Formula	Symmetry	System	Method	Remark	Result
Sn4SiGe5	Imm2	-2% biaxial strain in the (010) plane	r2SCAN	-	lowest zone-center optical phonon frequency (negative if imaginary) 37.50 1/cm
B3As2Sb	P3m1	-	evGW0@r²SCAN	-	theoretical band-gap energy 1.31 eV
Al2Ga2N3P	P3m1	uniaxial [1-100] strain of +1.6%	r2SCAN	-	DOS within ~0.2 eV of EF 0.036 states/eV per atom; elastic strain energy 2.362 meV per atom; tension-positive uniaxial stress 3.677 GPa
IrSb	P63/mmc	+3.6% uniaxial strain along [1-100]	HSE06	-	lowest zone-center optical phonon frequency (negative if imaginary) 20.17 1/cm
Co-Al compound Co2Al3	P-3m1	-	optB88-vdW	-	incompressibility 140 GPa
Sc4AsSbBi2	P2/m	-	HSE06	-	theoretical band-gap energy 0.00 eV
RhGe2	Fm-3m	-	PET-OMAD-S (machine-learned potential)	-	vL (polycrystal) 4.434 km s⁻¹; aggregate shear-wave velocity VS 1.564 km s⁻¹; Debye temperature (elastic) 206.6 K
SrPb3S4	R-3m	+1% uniaxial strain along [1-100]	r2SCAN	-	mean atomic volume 27.1 A^3/atom
Mg-Sc-Cu-Zn compound Mg2Sc2Cu3Zn	P-4m2	lattice parameters set to Mg2Sc2Au3Zn values	r²SCAN+SOC	-	theoretical band-gap energy 0.00 eV
delta-SnAu	-	-	r2SCAN	-	DOS within ~0.2 eV of EF 0.310 states/eV per atom; average vF 11.87 10⁵ m/s; orientationally averaged unscreened plasma frequency 7.477 eV; Drude plasma frequency for light polarized in the basal plane 7.684 eV; c-axis Drude plasma frequency 7.044 eV; ρ0λ averaged over transport directions 11.00 10⁻¹⁶ Ω m²
ordered LaAl0.5In1.5Te3	Cm	-	vdW-DF3-opt1	doubtful: it includes the strain energy of another functional's geometry	heat of formation -0.73 eV atom⁻¹
Ba2Zn2SiPb	P-6m2	+2.25% [1-100]/[11-20] shear strain	r2SCAN	-	lowest zone-center optical phonon frequency (negative if imaginary) 45.29 1/cm
InGeO3	P-31m	-	mTASK	-	directional harmonic mean hole mass ⟨1/mh*⟩⁻¹ 0.815 m0
Hg-Pd compound Hg2Pd3	C2/m	lattice parameters set to Hg2Ag3 values	r2SCAN	-	theoretical band-gap energy 0.00 eV
CoNiO3 (cobalt nickel oxide)	R-3	-	PBEsol	-	lowest zone-center optical phonon frequency (negative if imaginary) 226.1 1/cm
CoBiS	Pmn21	-	PET-OMat-S (machine-learned potential)	-	G_VRH 56.21 GPa; VRH Young's modulus 142.6 GPa; Hill-averaged Poisson ratio 0.269; vL (polycrystal) 4.435 km s⁻¹; aggregate shear-wave velocity VS 2.494 km s⁻¹; Debye temperature (elastic) 313.1 K